Calculated properties

CN on Ru(0001), cell cross-section 1.02 nm^2
functional: RPBE//rev-vdW-DF2
remark: at best metastable in rev-vdW-DF2
ΔEf per adsorbate at θ = 11.8 nm⁻² (ref. CH₄(g), NH₃(g), H₂(g)): 3.48 eV